Q: What does PET-OMAD-S (machine-learned potential) give for In5Ga2As7 (R3m)?
A: The minimum optical phonon frequency ω_min at the Γ point (imaginary modes negative) is 24.65 1/cm, the average κL at 300 K is 11.32 W m⁻¹ K⁻¹, the 300 K lattice thermal conductivity (LTC) transverse to the c axis is 11.88 W m⁻¹ K⁻¹, the lattice thermal conductivity κL along c at 300 K is 10.19 W m⁻¹ K⁻¹ and the direction-averaged lattice contribution to the thermal conductivity at 300 K with every element isotopically pure is 11.36 W m⁻¹ K⁻¹.

Q: What does PET-OMAD-S (machine-learned potential) give for BaMgRh2N2 (P4/mmm) (on the lattice of CaMgRh2N2)?
A: The minimum optical phonon frequency ω_min at the Γ point (imaginary modes negative) is -72.18 1/cm.

Task: estimate the PET-MAD-S 1.6 (machine-learned potential) result for CdCuAg4 (C2/m).
Answer: minimum optical phonon frequency ω_min at the Γ point (imaginary modes negative) 53.73 1/cm

Task: estimate the SevenNet-l3i5 (machine-learned potential) result for SnIrF6 (No. 148) (on the lattice of PbIrF6).
Answer: minimum optical phonon frequency ω_min at the Γ point (imaginary modes negative) 63.03 1/cm